compound & system & functional & remark & result \\
\hline
Mg-substituted Ru(10-11) (one host atom replaced in the top layer) & - & r²SCAN+rVV10 on rescaled rev-vdW-DF2 geometries & the same calculation in rev-vdW-DF2 missed its lab check on pure metals & E_f(Mg_Ru) with respect to solid Mg and Ru -1.14 eV; segregation energy relative to the equivalent site 4.4 Å below the surface (negative if this site is favored) -1.79 eV \\
SiHCl3 on the Si-terminated CoSi2(111) surface bearing 1.3 N,N′-diisopropylacetamidinate ligands per nm² & 1.49 nm² cell, iPr-amd: N,N'-diisopropylacetamidinate & r²SCAN+rVV10//rev-vdW-DF2 & the same calculation in rev-vdW-DF2 missed its lab check on clean surfaces; the clean surface's cell may differ in width & change in adsorption energy relative to the clean surface (positive = weaker binding) -0.02 eV \\
bilayer of SnSSe (S-Sn-Se from the bottom) on SnSSe (Se-Sn-S from the bottom) in AcB CaB stacking & stacking written from the bottom layer up, anion sites capitalized & r²SCAN+rVV10 & not checked against measurements & valence-band maximum (VBM) at Γ vs. vacuum above the slab -6.371 eV; layer 1 contribution to the VBM (layers counted from the bottom) 3 %; layer 2 contribution to the VBM (layers counted from the bottom) 97 %; M-valley conduction band edge Ec relative to the vacuum level on the upper side -5.175 eV; proportion of the conduction-band-edge state localised in layer 1 from the bottom 65 %; proportion of the conduction-band-edge state localised in layer 2 from the bottom 35 % \\
4H-SiC & vacancy–As defect pair (Vac_Si–As_Si), both defects at cubic (k) sites of the Si sublattice, net magnetic moment 2 μB when the charge is -1 and 1 μB when it is -2 & HISS & the spin is unsure; such values missed their lab check & lattice relaxation energy in charge state -1, starting from the relaxed structure of charge state -2 0.44 eV; dimensionless Huang–Rhys coupling constant S for the defect relaxing in charge state -1 from its charge -2 geometry 5.9; effective phonon frequency ħΩ for charge state -1 in the -1/-2 configuration coordinate diagram 68 meV; lattice relaxation energy in charge state -2, starting from the relaxed structure of charge state -1 0.45 eV; dimensionless Huang–Rhys coupling constant S for the defect relaxing in charge state -2 from its charge -1 geometry 5.8; effective phonon frequency ħΩ for charge state -2 in the -1/-2 configuration coordinate diagram 71 meV \\
Si on Hf's site near the interface of HfO2 on Si(001) & 3.5 Å into the amorphous HfO2 from interface 1, the upper (001) face of Si against HfO2, at a site bonded to 8 O, Fermi level at the VBM of Si, against Si and hcp Hf & HSE06 hybrid DFT & one site in one model; not converged with the cell's size; a hybrid's energy for a metal is a doubtful reference; not checked against measurements & E_form(q = 0) 2.73 eV \\
reaction Ni(iPr-dad)2(g) + 10/3 (CH3)2NNH2(g) → Ni(s) + 32/3 CH3NCH2(g) + 4/3 CH4(g) & iPr-dad: 1,4-diisopropyl-1,4-diazabutadiene & ωB97M-V with measured sublimation enthalpies & this method missed its lab check & reaction enthalpy at 298 K 4.80 eV \\
amorphous In-Ga-Zn-O (In:Ga:Zn = 3:2:1) & O atom (neighbours Ga at 1.90 Å (which has 4 O), Ga at 1.95 Å (5 O), In at 2.07 Å (6 O)), pristine, quenched model 3 & r2SCAN meta-GGA & not checked against measurements; a learned potential made the glass & initial-state oxygen 1s core-electron binding energy minus its mean value in the film without defects -0.50 eV \\
β-Si3N4(0001), surface coverage 6.0 NH2 nm⁻² and 6.0 NH nm⁻² & reaction N-H* + VCl4 → N-VCl3* + HCl (first ligand exchange), 1.50 nm² supercell & HSE06-D3(BJ)//r²SCAN+rVV10 with a CCSD(T) cluster correction & r2SCAN+rVV10 missed its lab check on barriers; a lower path may exist & ΔE‡ (from the adsorbed state) 1.10 eV; effective energy barrier including the desorption step (largest climb from any state to any later state) 1.10 eV \\